Simulation summary

At the r2SCAN+rVV10 level, the short-circuited Au/PbZr$_{0.5}$Ti$_{0.5}$O$_3$/Au heterostructure (tetragonal P4mm film, all layers (001)-oriented) (16 cation planes thick, ending in (Zr,Ti)O2 below and PbO above, ordered alloy, fcc Au strained to fit the film, abrupt single-domain model, polarized away from the top interface, at the interface that the polarization points away from) (remark: not checked against measurements) shows a density of atomic contacts across the interface between film-side O and electrode-side Au of 6.3 per nm², a shortest contact distance between film O and electrode Au atoms of 2.13 angstrom, an average length of interfacial contacts between O atoms of the film and Au atoms of the electrode of 2.16 angstrom, a density of atomic contacts across the interface between film-side Pb and electrode-side Au of 6.3 per nm², a shortest contact distance between film Pb and electrode Au atoms of 2.81 angstrom and an average length of interfacial contacts between Pb atoms of the film and Au atoms of the electrode of 2.81 angstrom.